| compound | case | theory | remark | result |
|---|---|---|---|---|
| gas-phase reaction Ti(C5Me5)(OMe)3 + H2O → Ti(C5Me5)(OH)(OMe)2 + MeOH | - | CCSD(T)//PBE0-D3(BJ) | not checked against measurements | heat of reaction at 298 K (ΔH, negative if exothermic) 13.2 kJ/mol |
| bare Mo(110) | reaction Mo(NtBu)2(NMe2)2 → Mo(NtBu)2(NMe2)* + NMe2* (Mo(NtBu)2(NMe2)2 = bis(tert-butylimido)bis(dimethylamido)molybdenum) at a full inhibitor layer of acetylacetone (enol) (bound by Hacac → C5H7O2* + ½ H2; 3.3 per nm²), less one molecule per cell,, 1.54 nm² cell, gas at 10 Pa | transition-state theory on r2SCAN+rVV10 | not checked against measurements; a product has no bond to the surface, and might desorb; the product can fall back, so it assumes a further step that takes 1 s; with estimated vibrations | log10(net TOF / s⁻¹) at 150 °C, without competing reactions -15.7; log10(net TOF / s⁻¹) at 250 °C, without competing reactions -14.2; log10(net TOF / s⁻¹) at 350 °C, without competing reactions -14.5 |
| In2O3 in the amorphous state | In atom (bonded to 5 O at 2.09 to 2.22 Å), quenched, defect-free, sample ID 2 | r2SCAN meta-GGA | such values missed their lab check, which had only other elements; a learned potential made the glass | QCC C_Q for In-115 222 MHz; EFG asymmetry parameter η 0.29 |
| amorphous In-Ga-Zn-O (In:Ga:Zn = 1:1:2) | Zn atom (bonded to 3 O at 1.88 to 1.93 Å), quenched, defect-free, sample ID 5 | r2SCAN with semicore states | such values missed their lab check; a learned potential made the glass | ⁶⁷Zn quadrupolar coupling constant C_Q 55.5 MHz |
| adsorbed layer of 1,3-C6H8 on Ir(111) | 1.61 nm² cell, chd: 1,3-cyclohexadiene | rev-vdW-DF2 | not checked against measurements; at best metastable in rev-vdW-DF2; a forced packing, past saturation | average binding energy per adsorbate at 4.3 per nm², with negative meaning bound -0.90 eV; average binding energy per adsorbate at 5.6 per nm², with negative meaning bound 0.31 eV |
| aqueous conversion of [Ge(H2PO4)2(OH)2(H2O)] (trigonal bipyramidal, singlet, ligand bound by 2 phosphoryl O, protonated at phosphoryl O ×4) to [Ge(H2PO4)2(OH)2] (tetrahedral, singlet, ligand bound by 2 phosphoryl O, protonated at phosphoryl O ×4) | balanced by liquid water; ligand, in any protonation state: phosphate | ωB97M-V/SMD//B3LYP-D4 with no outer waters | not checked against measurements | standard Gibbs energy change (ΔG°, 25 °C) -6.3 kJ/mol |
| TiN(111), with a full layer of O in the places of the next N, and H on one O in three versus amorphous HfO2 with 6.7 OH per nm² | initial uptake of tetrakis(dimethylamido)hafnium after the inhibitor butylphosphonic acid (100 Pa; a layer with a one-molecule gap in each cell wherever it stays), precursor at 10 Pa | transition-state theory on optB88-vdW//r2SCAN+rVV10 (no better than guessing on published processes) | r2SCAN+rVV10 missed its lab check on sticking probabilities; first steps on ideal surfaces, not a film's selectivity; one patch of a glass that a learned potential made; this approach missed its lab check on selectivity; uptake on HfO2 may be too high; uptake on oxidised TiN is rough | decimal log of the ratio of uptake rates on oxidized TiN and on HfO2 at 150 °C 0.0; decimal log of the ratio of uptake rates on oxidized TiN and on HfO2 at 250 °C 0.3 |
| a regular Si-Si bond with added H and OH near the interface of nitrided SiO2 on Si(001) | 1.2 Å into the Si from interface 1 | r2SCAN meta-GGA | one site in one model; a lower structure may be missing; not checked against measurements | passivation reaction energy (negative if exothermic) exchanging atoms with H2 molecules and O2 molecules (Fermi level at mid-gap of Si) -3.25 eV; passivation reaction energy (negative if exothermic) from H2O (Fermi level at mid-gap of Si) -0.77 eV |